Simulation summary

We ran RPBE ΔSCF on r2SCAN+rVV10 geometries on a surface Ta atom (bonded to H and 5 N, and to B of the adsorbate; 0.6 Å below the adsorbate-free surface's top heavy atom; one of 2 alike) beside reacted B2H6 (rearranged) on bare cubic TaN(100), distorted (coverage 0.65 per nm²) (remark: its lab check passed, but had no case like this; the thin slab distorts; the surface is metastable, as it has a lower form; the slab is probably too thin, so it may be 0.4 eV off; its calibration, in a metal, may not carry over; other products may be lower) and found that its core-level Ta 4f7/2 binding energy (from the Fermi level, calibrated to one measured line) is 23.64 eV.